At the LAK on r2SCAN geometries level, an O atom (neighbours Ga at 1.83 Å (which has 4 O), In at 2.11 Å (5 O), In at 2.13 Å (4 O); 2.59 Å from the defect) at an O vacancy holding one H (charge +1; as H on metal; the missing O was bonded to 3 In; nearest metals In at 2.0 Å, In at 2.1 Å, In at 2.4 Å, Ga at 3.1 Å and Zn at 3.3 Å) in amorphous InGaZnO_x (In/Ga/Zn molar ratio 2/3/1) (remark: such values missed their lab check; a learned potential made the glass) shows a ¹⁷O quadrupole coupling constant (C_Q) of 4.82 MHz and a quadrupolar asymmetry of 0.60.

At the r2SCAN ΔSCF on r2SCAN+rVV10 geometries level, a Br atom (bonded to H, and to Hf of the surface; donating an H bond to F) of intact adsorbed HBr on am-HfO₂ with a surface F concentration of 6.7 at./nm² (coverage 0.84 per nm²) (remark: not checked against measurements; one small patch, and a learned potential made the glass; the surface is metastable, as it has a lower form; at best metastable, as a reacted form is lower; a bond of the surface opens) shows a Br 3d5/2 XPS chemical shift referenced to the Br atom bonded to H in the free HBr molecule of -1.60 eV, a Br 3d5/2 CLS in the initial-state approximation, relative to Br bonded to H in isolated HBr molecules of 0.22 eV and a final-state effect on the Br 3d5/2 core-electron binding energy shift from Br bonded to H in gaseous HBr of -1.82 eV.

According to RPBE//r2SCAN+rVV10, the etch step CH3F(g) → CH3 (on 3 Nb) + F (on 3 Nb) (CH3F breaking its C-F bond) on bare Nb(110) (1.23 nm² cell) (remark: not checked against measurements) has a binding energy of the reactant on the surface before reaction (negative if bound) of 0.08 eV and a reaction energy referenced to the separated reactants of -2.58 eV.

According to rev-vdW-DF2, the reaction Ir(EtCp)(chd)* → Ir(cyclo[C(CHCH3)CHCHCHCH])(chd)* + H* on Ir(211) precovered with 5.5 H per nm² (1.82 nm² cell, chd: 1,3-cyclohexadiene) (remark: this method missed its lab check on clean surfaces' barriers) has an energy of the activated complex relative to the reactant in the gas phase of -2.83 eV.

According to DFT (PBEsol), a S monomer on Ti(0001) (remark: the program warned about an electronic state) has a closest Ti separation at the diffusion saddle point (lowest-barrier hop) of 2.38 Å, a height above the topmost atom of the clean surface at the saddle point of the lowest-barrier hop of 1.80 Å and a Hirshfeld spin moment (absolute value) of the diffusing adatom at the top of the lowest hopping barrier of 0.01 μ_B.

At the r2SCAN with a full core hole level, an O atom (neighbours In at 2.10 Å (which has 5 O), In at 2.16 Å (6 O), In at 2.23 Å (6 O), In at 2.38 Å (6 O)) in amorphous oxide of In and Zn in the atomic ratio 5:1 (defect-free, quenched sample 7, rearranged to a lower form, 1 eV broadening, energy scale calibrated to ZnO's measured peak) (remark: such values missed their lab check; a learned potential made the glass) shows an O K-edge XANES onset energy at σ = 0.25 Mb of 531.36 eV, an O K-edge XAS centroid (528–548 eV) of 538.22 eV, an energy position of peak 1 of 3 in the O K-edge X-ray absorption near-edge structure of 533.2 eV, a position of the 2nd of 3 oxygen K-edge absorption peaks of 535.9 eV and an O K-edge absorption peak energy (3rd of 3 peaks) of 539.7 eV.

At the HSE06-D3(BJ)//r2SCAN+rVV10 level, the etch reaction ScF3(s) + NH3(g) → ScF2(NH2)(g) + HF(g) of bulk ScF3 (Pm-3m) (remark: only r2SCAN+rVV10 has a lab check's verdict) shows an overall reaction energy per atom removed of 4.92 eV.

According to r2SCAN+rVV10, the band of the twist of CH2 bonded to C and O (mixed with the rock of CH3 bonded to C; 3 modes per cell) at the reacting site after the step O-H* + Hf(OEt)4 → O-Hf(OEt)3* + EtOH on OH-terminated α-cristobalite SiO₂(101) with 4.9 single Si-OH groups per nm² (1.6 nm² cell) (remark: such values missed their lab check in r2SCAN+rVV10; the product may have lower forms) has an intensity-weighted mean harmonic frequency of 1302 cm^-1 and a harmonic band position after H → D exchange of 931 cm^-1.

At the DFT (r2SCAN) level, the Mg_{In}-Vac_{P} associate in zinc blende indium phosphide (charge +2) (remark: such values missed their lab check, which had only other elements; one k-point can split like atoms by about 0.3 eV) shows an initial-state P 2p BE shift vs. the perfect crystal (avg. of 3 atoms, 3.0 Å from defect center) of 0.01 eV, an initial-state In 3d BE shift vs. the perfect crystal (avg. of 3 atoms, 3.9 Å from defect center) of 1.12 eV, an initial-state In 3d BE shift vs. the perfect crystal (avg. of 3 atoms, 4.3 Å from defect center) of 0.34 eV, an initial-state P 2p BE shift vs. the perfect crystal (avg. of 2 atoms, 4.5 Å from defect center) of 0.63 eV, an initial-state In 3d BE shift vs. the perfect crystal (avg. of 3 atoms, 5.0 Å from defect center) of 0.26 eV and an initial-state P 2p BE shift vs. the perfect crystal (avg. of 3 atoms, 5.5 Å from defect center) of 0.67 eV.

According to LAK on r2SCAN geometries, a Zn atom (bonded to 4 O; 3.19 Å from the defect) at an O vacancy (charge 0; the missing O was bonded to 2 In and 2 Zn; nearest metals Zn at 1.5 Å, Zn at 1.6 Å, In at 2.3 Å, In at 2.6 Å and Zn at 2.9 Å) in amorphous oxide of In and Zn in the atomic ratio 1:2 (remark: such values missed their lab check; a learned potential made the glass) has a ⁶⁷Zn NMR quadrupolar coupling parameter C_Q of 28.1 MHz.

At the r2SCAN with half a core hole level, an O atom (neighbours Ga at 2.07 Å (which has 6 O), In at 2.11 Å (6 O), In at 2.14 Å (6 O), In at 2.42 Å (7 O); 3.67 Å from the defect) at an O vacancy (charge +2; the missing O was bonded to 2 In and 2 Ga; nearest metals In at 1.8 Å, Ga at 2.1 Å, In at 2.2 Å, Ga at 2.6 Å and Ga at 3.4 Å) in amorphous oxide of In and Ga in the atomic ratio 2:1 (1 eV broadening, energy scale calibrated to ZnO's measured peak) (remark: such values missed their lab check; a learned potential made the glass; includes a lasting rearrangement of the glass) shows an O K-edge XANES onset energy at σ = 0.25 Mb of 531.67 eV, an O K-edge XAS centroid (528–548 eV) of 538.52 eV, an energy position of peak 1 of 2 in the O K-edge X-ray absorption near-edge structure of 534.0 eV and a position of the 2nd of 2 oxygen K-edge absorption peaks of 538.2 eV.

At the hybrid DFT (HSE06) level, interstitial hydrogen in amorphous indium antimony oxide (In:Sb = 5:1) (mean over sites) (remark: a learned potential made the glass; not checked against measurements; the RPA puts such levels lower in energy; some of its traps are shallow in r2SCAN, and may ionise in a larger cell) shows a charge-state transition level (1−/1+) under the CBM of -0.89 eV and a trap depth below E_C of the (+1/-1) level, after any downhill migration hop in each charge state of -0.94 eV.

According to r2SCAN ΔSCF on r2SCAN+rVV10 geometries, a surface Al atom (bonded to 3 O, and to Cl of the adsorbate; 0.4 Å above the adsorbate-free surface's top heavy atom; Al-O 1.69 to 1.84 Å, Al-adsorbate Cl 2.28 Å; one of 2 alike) beside the adsorbed product of the step SiCl3* → SiCl2* + Cl* (earlier: Si2Cl6 dissociates at its bond to SiCl3; SiCl3 = trichlorosilyl) on bare α-Al2O3(0001) (coverage 0.73 per nm²) (remark: its lab check passed, but had no case like this; its calibration, in a metal, may not carry over; the product may have lower forms) has a BE(Al 2p3/2) relative to E_vac of the surface prior to adsorption (single-line experimental calibration) of 79.55 eV.

According to r2SCAN+rVV10 on rev-vdW-DF2 geometries, an ordered monolayer of the phosphonic acid C11H23O3P (R-PO(OH)2 → RPO3H* + H*, R = undec-10-enyl, H* on a surface anion) on unpassivated (110) face of rutile-structured SnO₂ (4.66 molecules per nm², 2 per cell) (remark: this kind of calculation missed its lab check; sensitive to the slab's thickness; such changes were mostly too negative; not every molecule is bonded to the surface; protons moved, so the layer isn't quite the equation's product) has a coating-induced vacuum level shift without band bending of -1.81 eV.

According to LAK on r2SCAN geometries, an O atom (bonded to 2 In and 2 Zn; 3.32 Å from the defect) at interstitial H (charge +1; as a hydroxyl; nearest metals Zn at 2.3 Å, Zn at 2.5 Å, In at 2.8 Å, In at 2.8 Å and In at 3.0 Å) in amorphous oxide of In and Zn in the atomic ratio 1:3 (remark: such values missed their lab check; a learned potential made the glass; includes a lasting rearrangement of the glass) has a ¹⁷O quadrupole coupling constant (C_Q) of 1.51 MHz.

According to LAK on r2SCAN geometries, an O atom (bonded to 4 In; 3.17 Å from the defect) at interstitial H (charge +1; as a hydroxyl; nearest metals In at 2.6 Å, In at 2.7 Å, In at 2.8 Å, In at 2.9 Å and In at 3.0 Å) in amorphous In-Zn oxide (In:Zn = 2:1) (remark: such values missed their lab check; a learned potential made the glass) has a ¹⁷O quadrupole coupling constant (C_Q) of -2.18 MHz.

At the rev-vdW-DF2//r2SCAN+rVV10 level, hexagonal 4H-SiC(112̄0), initially bare, with Br adsorbed at 7.5 per nm² (1.07 nm² cell) (remark: r2SCAN+rVV10 missed its lab check on level shifts) shows a vacuum level shift relative to the unmodified surface, referenced to the electrostatic potential deep in the slab of 0.33 eV.

At the DFT (PBEsol) level, a single ZrOF₂ sheet adopting the NbOI₂ crystal structure (relaxed from a polar start) (remark: not checked against measurements; it has no polar well) shows a computed E_gap of 3.45 eV.

According to DFT (r2SCAN), polar orthorhombic (Pca21) Hf0.5Zr0.5O2 with Sr on 3.12% of the cation sites and W on 3.12% of the cation sites (stress-free, one quasi-random Hf15Zr15SrWO64 cell) (remark: not checked against measurements) has a mean electronic dielectric constant of 4.90.

According to DFT (r2SCAN), an extra Ir atom in hydrogenated amorphous carbon (a-C:H) with 36% H (mean over cells' lowest sites) (remark: not checked against measurements; the glass is a bond-switching model; charge or spin leaves the guest in some cells; inside a band) has a charge-state transition level (0/1+) referenced to the VBM of -0.02 eV.

According to transition-state theory with Eckart tunneling on CCSD(T)//ωB97X-D3(BJ), the gas-phase abstraction InCl3 + GeH3 → InCl2 + GeH3Cl (remark: this method's rates of abstraction were about tenfold off measurements; overstated, as the saddle lies below the reactants; its basis overbinds saddles with such heavy atoms, so the barrier is probably too low) has a log₁₀ of the second-order rate constant (cm³ molecule⁻¹ s⁻¹) in the infinite-pressure limit at 100 °C of -13.3, a log₁₀ of the second-order rate constant (cm³ molecule⁻¹ s⁻¹) in the infinite-pressure limit at 200 °C of -13.2, a log₁₀ of the second-order rate constant (cm³ molecule⁻¹ s⁻¹) in the infinite-pressure limit at 300 °C of -13.2 and a log₁₀ of the second-order rate constant (cm³ molecule⁻¹ s⁻¹) in the infinite-pressure limit at 400 °C of -13.2.

At the PBEsol ΔSCF on r2SCAN+rVV10 geometries level, a surface C atom (bonded to 2 H and Si, and to Ru of the adsorbate; 0.1 Å above the adsorbate-free surface's top heavy atom) beside reacted RuO4 (split into HORu (with H from the slab, on C) and 3 × O (on Si)) on CH₃–Si(111) with 100% coverage of the atop sites (coverage 0.87 per nm²) (remark: its lab check passed, but had no case like this; other products may be lower) shows a BE(C 1s) relative to E_vac of the surface prior to adsorption (single-line experimental calibration) of 287.25 eV.

At the PBE0-D3(BJ)/SMD//B3LYP-D4 level, Si-Ge bond breaking by H2O in the water-solvated SiH₂(GeH₃)-GeH₃ cluster model of SiGe (2 further explicit waters, in pure water, direct path with no adduct) (remark: this method missed its lab check) shows a ΔG of the reactant complex vs. separated reactants (25 °C) of 16.1 kJ/mol, a Gibbs free energy of the intermediate (bond cleaved, new group on the central atom) relative to the separated reactants at 25 °C of 105.8 kJ/mol and a ΔG of the product complex vs. separated reactants (25 °C) of -17.5 kJ/mol.

At the RPBE//r2SCAN+rVV10 level, the etch step *Ga + *OH + HF(g) + H2O(g) → *Ga-F + H2O(g) + H2O(g) (HF turning OH into H2O, with H2O as the proton's relay) on hydroxylated β-Ga2O3(010), with 5.8 terminal OH and 5.8 bridging OH per nm² (1.37 nm² cell) (remark: not checked against measurements; a barrierless path may exist; a higher saddle may lie on the way; the saddle covers only a later part of the step) shows an energy barrier measured from the path's initial state of 0.01 eV and a transition-state energy relative to the separated reactants of -0.76 eV.